{"compound": "AlH(iPr-amd) adsorbed on Al/Cu-terminated η2-CuAl(001) (axes b < c < a)", "system": "iPr-amd: N,N'-diisopropylacetamidinate", "method": "rev-vdW-DF2", "shortest bond from adsorbate Al to surface Cu [Å]": 2.37, "shortest bond from adsorbate Al to surface Al [Å]": 2.89, "shortest bond from adsorbate C to surface Al [Å]": 2.10, "shortest bond from adsorbate N to surface Al [Å]": 2.01, "Al-C bond length within the adsorbate [Å]": 2.51, "longest C-C bond length within the adsorbate [Å]": 1.53}